Calculated properties

stibnite Sb2S3 in Pnma, Co on Sb's site, on the 4c site with 5 S neighbours at a mean 2.70 Å
functional: DFT-HSE06
remark: this charge state isn't settled
distance from the Co atom to its nearest neighbour, S (charge -4): 2.38 Å
displacement of the Co atom from the lattice site (charge -4): 0.39 Å